Computed values

When a suspended (100)-oriented film, 0.69 nm in thickness, of NbAs [I4_1md] (4 atomic layers, with 2.4 F atoms/nm² adsorbed in an ordered layer on the top face) is calculated with r²SCAN, the geometry-optimised interlayer separation (layers 1 and 2 from the top) is 1.623 Å, the geometry-optimised interlayer separation (layers 2 and 3 from the top) is 1.822 Å and the geometry-optimised interlayer separation (layers 3 and 4 from the top) is 1.629 Å.
When Au on In's site in ZnInGaO4 [R3m] (ordered model, neutral, 1e20 defects/cm³) is calculated with PBEsol (partly with r²SCAN force constants) + T-matrix and Boltzmann transport (remark: the same calculation in r2SCAN missed its lab check; the real, disordered material conducts heat much less well), the 300 K lattice thermal conductivity k⊥c is 21.6 W/(m K) and the lattice thermal conductivity along the c axis at room temperature is 14.8 W/(m K).
When the reaction HF* → F* + H* on Rh(111) precovered with 11.9 F per nm² (1.01 nm² cell) is calculated with RPBE//rev-vdW-DF2 (remark: the barrier may be too high, as the path starts above the reactants' lowest state; a lower path, on which other bonds change too, may exist; only an estimate, as no saddle converged), the reverse reaction barrier with respect to separately adsorbed products is 0.16 eV and the energy of the activated complex relative to the reactant in the gas phase is 2.80 eV.
When a defect pair of a tellurium-on-phosphorus substitution and the gallium vacancy in GaP (in its lowest form at each charge) is calculated with HSE (remark: the spin is unsure; not checked against measurements), the relaxation volume ΔV_rel of the 0 charge state is 4.0 Å^3, the (dE_f/dε_∥)_min over orientations, (001) biaxial strain, tension positive, q = 0 is -55 meV/%, the maximum dE_f/dε over defect orientations for biaxial tensile strain in the (001) plane, charge state 0 is -10 meV/%, the dE_f/dε for uniaxial stress ∥ [110] (ε > 0 in tension, q = 0, min. over orientations) is -42 meV/% and the strain sensitivity of the defect formation energy under [110] uniaxial tensile stress, signed maximum over orientations (q = 0) is 3 meV/%.
When an O atom (bonded to 4 Zn at 1.90 to 2.06 Å) in amorphous In-Zn oxide (In:Zn = 1:3) (defect-free, quenched sample 5) is calculated with r²SCAN (remark: such values missed their lab check; a learned potential made the glass), the nuclear quadrupole coupling constant C_Q of ¹⁷O is 2.03 MHz and the quadrupole asymmetry parameter η is 0.17.
When a C atom (bonded to 3 H and Si; one of 3 alike) of intact adsorbed SiMe3Cl on bare β-Ga2O3(010) (coverage 0.73 per nm²) is calculated with r²SCAN ΔSCF on r²SCAN+rVV10 geometries (remark: not checked against measurements; the surface is metastable, as it has a lower form; at best metastable, as a reacted form is lower), the C 1s photoelectron line shift in binding energy, with C coordinated to 3 H and one Si in TMCS vapor set to zero is 0.68 eV, the initial-state part of the C 1s shift relative to C bonded to 3 H and Si in gaseous SiMe3Cl is 1.49 eV and the final-state effect in the C 1s core-level binding energy shift with respect to C coordinated to 3 H and Si in gas-phase TMCS is -0.81 eV.
We ran r²SCAN+rVV10 on the reaction O-Ti(OEt)3* + H → O-Ti(OEt)2* + EtOH (ligand's removal by a hydrogen atom; following O-H* + Ti(OEt)4 → O-Ti(OEt)3* + EtOH; the grafted Ti is bonded to one O of the surface) on α-cristobalite SiO2(101) surface with 4.9 single silanol groups/nm² (1.63 nm² cell) (remark: not checked against measurements) and found that its ΔE_ads of the pre-reaction complex (negative when bound) is -0.09 eV, its ΔE_rxn (separated reactants → separated products) is -0.18 eV, its E(adsorbed products before desorption) − E(separated reactants) is -0.91 eV and its desorption energy of the gas-phase product is 0.73 eV.
We ran HSE on a sulfur-on-oxygen substitution in baddeleyite (ZrO2) (charge -1, spin 1/2, on the O site with 3 Zr at a mean 2.09 Å, about C1 symmetry, nucleus: Zr with 7 O at 2.03 to 2.32 Å, 4.0 Å from the atom with the most spin) (remark: not checked against measurements; the sign means little, as η is near 1) and found that its e²qQ/h (⁹¹Zr) is -27.6 MHz and its η is 0.91.
When Fe on Ga's site next to Sn on Ga's site in wurtzite GaN [P63mc] (charge 0, spin 2, about Cs symmetry) is calculated with HSE, the N↑ − N↓ summed over all Fe atoms is 3.64 electrons, the N↑ − N↓ summed over all Ga atoms is 0.07 electrons, the N↑ − N↓ summed over all N atoms is 0.29 electrons and the N↑ − N↓ summed over all Sn atoms is 0.00 electrons.
When an O atom (neighbours Ga at 1.82 Å (which has 4 O), Ga at 1.87 Å (4 O), In at 2.15 Å (5 O); 2.58 Å from the defect) at an O vacancy holding one H (charge +1; as H on metal; the missing O was bonded to 2 In and 2 Ga; nearest metals Ga at 1.9 Å, In at 2.1 Å, In at 2.3 Å, Ga at 2.5 Å and Ga at 3.7 Å) in amorphous In-Ga oxide (In:Ga = 1:2) is calculated with HSE06 ΔSCF on r²SCAN geometries (remark: not checked against measurements; a learned potential made the glass; the structure isn't a minimum in HSE06; without the cell's charged background, about 0.2 eV higher per unit of positive charge), the ΔBE(O 1s) relative to the O mean in the defect-free film is 0.99 eV.
We ran rev-vdW-DF2//r²SCAN+rVV10 on the reaction N-H* + GeF4 → N-GeF3* + HF (first ligand exchange) on β-Si3N4(0001) with 6.0 NH2 and 6.0 NH per nm² (1.50 nm² cell) (remark: r2SCAN+rVV10 missed its lab check on barriers) and found that its E_act (adsorbed reactants → TS) is 0.91 eV, its TS energy relative to isolated reactants is -0.44 eV, its back-reaction barrier from the surface-bound products is 0.16 eV and its maximum rise in energy from any state to a later one on the full reaction and desorption profile is 0.99 eV.
We ran RPBE on r²SCAN geometries on vacancy-assisted nickel migration in AuAl2 [Fm-3m] (on Al's site, paired with a vacancy of Al) (remark: not checked against measurements; an upper bound; activation energies built on it missed their lab check) and found that its migration energy for three-dimensional diffusion is 0.87 eV and its highest transition-state energy among the impurity hops, referenced to the ground-state impurity–vacancy complex is 0.86 eV.
When the reaction Si2Cl6* → 2 SiCl3* on Si-terminated CoSi2(111) precovered with 3.4 acac per nm² (1.49 nm² cell, acac: acetylacetonate) is calculated with harmonic transition-state theory on optB88-vdW//rev-vdW-DF2 (remark: the same calculation in rev-vdW-DF2 missed its lab check on clean surfaces' barriers; the surface itself rearranges; the layer rearranges into a lower form than its reference; the layer has a lower arrangement that the search missed; counts from the reactant's rearranged layer; the top may be too high, as its layer is in a higher form than the reactant's; the barrier may be too low, as DFT didn't follow the whole path; may be too fast, as any rise to the separated fragments isn't counted), the base-10 logarithm of the forward reaction rate constant in s⁻¹ at 200 °C is 4.3, the base-10 logarithm of the forward reaction rate constant in s⁻¹ at 300 °C is 6.0 and the base-10 logarithm of the forward reaction rate constant in s⁻¹ at 400 °C is 7.2.
When a defect pair of a niobium-on-hafnium substitution and a scandium-on-hafnium substitution in monoclinic HfO2 (charge 0, atom: Nb with 7 O at 1.88 to 2.28 Å, part of the defect) is calculated with r²SCAN ΔSCF (remark: such values missed their lab check, which had only other elements), the Nb 3d binding energy minus that of niobium substituting for hafnium in charge state +1 is -0.27 eV, the Nb 3d BE shift due to initial-state effects, relative to the Nb-on-Hf defect at q = +1 is -0.30 eV and the core-hole screening contribution to the Nb 3d binding-energy shift with respect to substitutional Nb_Hf with charge +1 is 0.03 eV.
When a Ga atom (with a share of the trapped electrons; neighbours O at 1.95, 1.96, 1.97 and 2.01 Å; nearest metal Ga at 2.50 Å; 1.85 Å from the defect) at an O vacancy (charge 0; the missing O was bonded to 4 Ga; nearest metals Ga at 1.9 Å, Ga at 1.9 Å, Ga at 2.4 Å, Ga at 2.8 Å and Ga at 3.1 Å) in amorphous In-Ga oxide (In:Ga = 1:5) is calculated with LAK ΔSCF on r²SCAN geometries (remark: not checked against measurements; a learned potential made the glass; includes a lasting rearrangement of the glass), the ΔBE(Ga 2p) relative to the Ga mean in the defect-free film is -0.83 eV.
When the recoil ejection of Al from the surface of bare α-Al2O3(0001) (kick 50° from the outward normal at a random open azimuth to the Al atom, which has 3 Al-O bonds to the surface and is outermost, 1.37 nm² cell at 0 K) is calculated with r²SCAN molecular dynamics (remark: not checked against measurements), the residual outward Ek of escaped Al (est., E_recoil = 24.06 eV) is 0.42 eV and the residual outward Ek of escaped Al (est., E_recoil = 31.75 eV) is 4.91 eV.
When a manganese-on-boron substitution in BN [F-43m] (charge 0, spin 2, about D2d symmetry, nucleus: Mn with 4 N at 1.81 to 1.82 Å, part of the defect and with the most spin) is calculated with r²SCAN on HSE06 geometries (remark: not checked against measurements; the ground state is unsure), the CQ(⁵⁵Mn) is 17.5 MHz.
When reacted ClF3 (split into Cl (on Ta) and 3 × F (on Ta)) on pristine tantalum (110) substrate (coverage 0.81 per nm²) is calculated with r²SCAN on r²SCAN+rVV10 geometries (remark: other products may be lower), the electron work function (EWF) with adsorbate is 4.60 eV.
We ran PBEsol on HSE06 geometries on a defect pair of a titanium-on-hafnium substitution and an yttrium-on-hafnium substitution in hafnon (HfSiO4) (charge 0, spin 1/2, about C1 symmetry, nucleus: Si with 4 O at 1.58 to 1.67 Å, 1.67 Å from the atom with the most spin) and found that its integrated spin magnetization in the atom's Voronoi volume is -0.003 electrons.
We ran ωB97M-V/SMD//B3LYP-D4 on INT2 for Ga–P cleavage by H3PO4 in the GaP cluster model Ga(OH)2(H2O)-PH2 in aqueous solution (no further explicit waters, etchant at 1 mol/L, a path on which the metal first binds the new group; at this point: with the bond whole and a new group other than water on the metal) and found that its Ga–P(leaving group) Wiberg bond index is 0.71, its q_IAO(central Ga) is 1.22 e and its IAO atomic charge on the departing P atom is 0.33 e.
When an isolated Ir atom on the clean (10-10) surface of wurtzite-phase ZnO is calculated with r²SCAN+rVV10 (remark: this method missed its lab check on barriers; the adatom is metastable, as it's lower once it enters or rearranges the surface; it may sink or react before it hops; assumes that the spin changes freely along the path), the hopping barrier along the easiest diffusion direction is 0.393 eV and the Ea for hopping along the second-fastest diffusion direction is 1.278 eV.
We ran r²SCAN on migration of the phosphorus interstitial in TaSi2 [P6_222] (on the way P takes a site of Si and pushes that atom out, at the highest saddle for diffusion in three dimensions, P next to 4 Si and 3 Ta, host Si displaced off the lattice sites) and found that its P Bader charge is -2.04 e and its phosphorus atomic volume V from Bader partitioning is 16.6 Å^3.
When a Si dangling bond with three O back-bonds near the nitrided SiO2/Si0.75Ge0.25(110) interface, with the Si0.75Ge0.25 strained to Si (6.1 Å into the amorphous SiO2 from interface 1, total charge 0, reaction: Si• + HF → Si-F + H) is calculated with RPBE + transition-state theory with a kT/h prefactor (remark: one path at one site in one model; the released atom ends up bonded, not free; not checked against measurements), the common logarithm of the zero-point-corrected back-reaction rate in s⁻¹ at 125 °C is -16.4 and the common logarithm of the zero-point-corrected back-reaction rate in s⁻¹ at 400 °C is -4.2.
We ran ωB97X-D3(BJ) on gaseous Ta((CH3)3CN)(N(CH3)2)2(CH3) and found that its dipole moment μ is 1.93 D.